{"compound": "ZnSnP14", "space_group": "Pnma", "system": "-1.5% uniaxial strain along [010]", "method": "DFT (PBEsol)", "lowest optical-branch frequency at the BZ center (negative for an imaginary mode) [cm⁻¹]": 33.54}
{"compound": "Bi2SbS2", "space_group": "C2/m, no. 12", "method": "DFT (PBEsol)", "589 nm reflectivity [%]": 53.24, "589 nm refractive index": 5.259, "extinction coefficient at 589 nm": 2.411, "193 nm refractive index": 0.819, "extinction coefficient at 193 nm": 1.885}
{"compound": "GaTlF6", "space_group": "R-3, no. 148", "system": "under biaxial strain of +1.5% in the (0001) plane", "method": "PET-OMAD-S+D3(BJ) (machine-learned potential)", "volume per atom [Å³/atom]": 13.4}
{"compound": "Mo2ZrO8", "space_group": "P-3m1, no. 164", "system": "uniaxial strain ε = +1% along [1-100]", "method": "rev-vdW-DF2", "effective mass of electrons [m_e]": 0.85}
{"compound": "LuNaTe2", "space_group": "R-3m, no. 166", "method": "r2SCAN meta-GGA", "volume per atom [Å³/atom]": 30.6}
{"compound": "TiNi", "space_group": "P31m, no. 157", "system": "at 4 GPa", "method": "r2SCAN meta-GGA", "net magnetic moment μ [μB/atom]": 0.19}
{"compound": "HRhS2", "space_group": "Pmn2_1, no. 31", "method": "rev-vdW-DF2", "calculated E_g^dir [eV]": 0.454}
{"compound": "CdTe", "space_group": "Pnma", "method": "rev-vdW-DF2", "bulk modulus B [GPa]": 19, "expt.": "CdTe (cubic ZnS type, F-43m): bulk modulus = 42 GPa (mean cation polyhedral modulus, equals crystal's by symmetry)"}